DFT results

tetragonal BaZnGa2Al (space group I-4m2, no. 119), neutral Al(Zn) defect, 25-atom host supercell / HSEsol / electronic DOS in a window of about ±0.4 eV centered on the Fermi energy: 0.247 states/eV per atom
orthorhombic ZrRuAl (space group Cmcm, no. 63) / r²SCAN-L / electronic DOS in a window of about ±0.4 eV centered on the Fermi energy: 0.581 states/eV per atom
monoclinic ordered MnAl0.75Ga2.25 (space group P2/m, no. 10) / MVS / electronic DOS in a window of about ±0.4 eV centered on the Fermi energy: 0.277 states/eV per atom / spin polarization near the Fermi level: 7.95 % / maximum site-projected spin moment: 1.330 Bohr magnetons
orthorhombic FeGaGe (space group Fddd, no. 70), Sn(Ge) defect, x_Sn = 25% / r2SCAN meta-GGA / electronic DOS in a window of about ±0.4 eV centered on the Fermi energy: 0.463 states/eV per atom / spin polarization near the Fermi level: -17.72 % / net magnetic moment of the simulation cell (spin only): 6.249 Bohr magnetons / maximum site-projected spin moment: 1.970 Bohr magnetons
tetragonal MgAg5Zn (space group P4/mmm, no. 123), neutral Zn(Ag) defect (11-fold site), 28-atom host supercell / mBEEF / electronic DOS in a window of about ±0.4 eV centered on the Fermi energy: 0.293 states/eV per atom
HfVS2TeSe, 2D sheet / rVV10 / electronic DOS in a window of about ±0.4 eV centered on the Fermi energy: 0.557 states/eV per atom / spin polarization near the Fermi level: 69.79 % / maximum site-projected spin moment: 1.270 Bohr magnetons
monoclinic ordered WGe0.5Si1.5 (space group P21/m, no. 11), As(Ge) defect, on 1 of 4 sublattice sites / optB88-vdW / electronic DOS in a window of about ±0.4 eV centered on the Fermi energy: 0.186 states/eV per atom
orthorhombic HfZr5In6 (space group Immm, no. 71) / DFT (PBEsol) / electronic DOS in a window of about ±0.4 eV centered on the Fermi energy: 0.671 states/eV per atom / VRH shear modulus G: 54.07 GPa / VRH-averaged elastic modulus E: 138.4 GPa / isotropic Poisson ratio (VRH): 0.280 / longitudinal wave velocity of the polycrystalline aggregate: 4.524 km/s / aggregate shear-wave velocity V_S: 2.500 km/s
rhombohedral PtCoO2 (space group R-3m, no. 166), Cd(Co) defect, on 1 of 7 sublattice sites / HISS (remark: doubtful) / electronic DOS in a window of about ±0.4 eV centered on the Fermi energy: 0.069 states/eV per atom
tetragonal ordered W0.875Mo0.125 (space group P-4m2, no. 115), Mn(W) defect (site 3 of 3), x_Mn = 3.57% / DFT (PBEsol) / electronic DOS in a window of about ±0.4 eV centered on the Fermi energy: 0.502 states/eV per atom / spin polarization near the Fermi level: 4.44 %
TaTiNb5V5 (space group P2/m) / optPBE-vdW / electronic DOS in a window of about ±0.4 eV centered on the Fermi energy: 1.573 states/eV per atom
Sc6IrCo5 (space group C2/m), Mn substituting for Co (site 1 of 3), 1 in 15 / BEEF-vdW / electronic DOS in a window of about ±0.4 eV centered on the Fermi energy: 0.549 states/eV per atom / spin polarization near the Fermi level: -0.14 % / net magnetic moment of the simulation cell (spin only): 4.451 Bohr magnetons / maximum site-projected spin moment: 2.502 Bohr magnetons
rhombohedral Rh3Te8 (space group R-3, no. 148), P(Te) defect (4-fold site), on 1 of 24 sublattice sites / OFR2 / electronic DOS in a window of about ±0.4 eV centered on the Fermi energy: 0.294 states/eV per atom
orthorhombic AuAl (space group Pnma, no. 62), Zn(Al) defect, x_Zn = 12.5% / HISS / electronic DOS in a window of about ±0.4 eV centered on the Fermi energy: 0.189 states/eV per atom
triclinic La6GeP2Te3 (space group P-1, no. 2) / r2SCAN meta-GGA / electronic DOS in a window of about ±0.4 eV centered on the Fermi energy: 0.370 states/eV per atom
Hf2NbSnS8 (space group P2/m), As substituting for S (next to 1 Hf and 2 Sn), 1 in 16 / mBEEF / electronic DOS in a window of about ±0.4 eV centered on the Fermi energy: 0.196 states/eV per atom
orthorhombic CaMg2Rh (space group Pnma, no. 62), neutral v(Rh) defect, 32-atom host supercell / AM05 / electronic DOS in a window of about ±0.4 eV centered on the Fermi energy: 0.523 states/eV per atom
tetragonal Y2Pt9Sb (space group P4/mmm, no. 123), Bi(Sb) defect, on 1 of 4 sublattice sites / HSE03 / electronic DOS in a window of about ±0.4 eV centered on the Fermi energy: 0.401 states/eV per atom
orthorhombic Pd4Si (space group Fdd2, no. 43), Sn(Si) defect, on 1 of 6 sublattice sites / TM / electronic DOS in a window of about ±0.4 eV centered on the Fermi energy: 0.490 states/eV per atom
tetragonal V3Sn (space group P4/mmm, no. 123), In(Sn) defect, on 1 of 8 sublattice sites / r²SCAN+SOC / electronic DOS in a window of about ±0.4 eV centered on the Fermi energy: 0.867 states/eV per atom
monoclinic Ti2ZrMoSe3S5 (space group Cm, no. 8) / vdW-DF-C09 / electronic DOS in a window of about ±0.4 eV centered on the Fermi energy: 0.513 states/eV per atom / spin polarization near the Fermi level: 12.18 % / maximum site-projected spin moment: 0.779 Bohr magnetons
hexagonal Y6FeIn2 (space group P-62m, no. 189), Ga(In) defect, on 1 of 6 sublattice sites / DFT (PBEsol) (remark: doubtful: this method may have relaxed the cell to another structure than the given one) / electronic DOS in a window of about ±0.4 eV centered on the Fermi energy: 1.148 states/eV per atom / net magnetic moment of the simulation cell (spin only): 0.000 Bohr magnetons / maximum site-projected spin moment: 0.000 Bohr magnetons
τ-manganese aluminum (space group P4/mmm, no. 123), Ge(Al) defect, on 1 of 16 sublattice sites / DFT (PBEsol) (remark: doubtful: it relaxed to a cell whose proportions differ from the given one's by over 8%) / electronic DOS in a window of about ±0.4 eV centered on the Fermi energy: 0.587 states/eV per atom / spin polarization near the Fermi level: -40.82 % / net magnetic moment of the simulation cell (spin only): 35.53 Bohr magnetons / maximum site-projected spin moment: 2.261 Bohr magnetons
Cr2WMoC4 (space group Pmm2), neutral Cr vacancy (site 1 of 2), 32-atom cell / r²SCAN+rVV10 / electronic DOS in a window of about ±0.4 eV centered on the Fermi energy: 0.341 states/eV per atom